## RhTi2C in R-3m, N substitutional on C (N_C), substitution level 1/7
vdW-DF3-opt2 results
density of states N(E) averaged over approximately E_F ± 0.4 eV: 0.675 states/eV per atom